DFT results

With PBE, we obtain for a sheet of HfSnMoS6 (remark: doubtful: it includes the strain energy of another functional's geometry) an alloy formation energy referenced to the corresponding HfSn2S6 and HfMo2S6 sheets of 27.45 meV/atom.